DFT results

Crystal	Space group	Theory	Remark	Result
CoSc2ZrO6	R3	r2SCAN+U	-	maximum local moment m_max 2.61 μB; Js 0.00 T; energy of the lowest non-ferromagnetic order relative to the ferromagnetic state -1 meV per magnetic atom
NaBaTi5OsO14	R3m, #160	r2SCAN+U, by a search for non-collinear orders	-	net moment μ_net with unconstrained spin directions 0.00 μB per formula unit
GeSeS3	R-3m, #166	r2SCAN+rVV10	-	ΔEf 0.05 eV/atom
MgB26	P-4n2, #118	SCAN	-	net magnetic moment μ 0.00 μB per atom
HfZn3	Cmcm, #63	r2SCAN	-	theoretical energy band gap 0.00 eV
BaFe2O3(OH)2·9H2O	P-1, #2	r2SCAN+rVV10	-	ΔEf -1.26 eV/atom
Au2(O2)F6	I4_1/a, #88	r2SCAN+rVV10	-	ΔEf -0.89 eV/atom
Sr3LaWN5	P2_1/c, #14	r2SCAN	-	ΔEf -1.20 eV/atom
Zn2In2S5(11-20) surface	R3m, #160	r2SCAN+rVV10	-	specific surface energy 0.56 J m-2
Tl2HgGeTe4	I-42m, #121	a fit to the RPA's screening (on r2SCAN's bands)	-	inverse screening radius 1.17 Å⁻¹
Ni2ZrRuCl12	Pc	r2SCAN+U+rVV10	-	calculated density 3.30 g/cm^3; formation energy with respect to competing phases 14 meV per atom; DOS(EF) 0.10 per eV per atom
Ba3ZrMo2O9	C2, #5	r2SCAN+U	-	maximum local moment m_max 1.06 μB; Js 0.00 T; energy of the lowest non-ferromagnetic order relative to the ferromagnetic state -69 meV per magnetic atom
SrBi5O9	P1	r2SCAN+rVV10	the magnetic order is undecided	maximum local moment m_max 0.33 μB; Js 0.00 T; energy of the lowest non-ferromagnetic order relative to the ferromagnetic state -1 meV per magnetic atom
Mg3MnScN4	P2/m, #10	r2SCAN	-	ΔEf -1.06 eV/atom
Li2FeF4	I41/amd	r2SCAN+U	-	ΔEf -2.85 eV/atom
Y4ZrSi	C2/m	r2SCAN	-	atomic volume 28.0 Å3/atom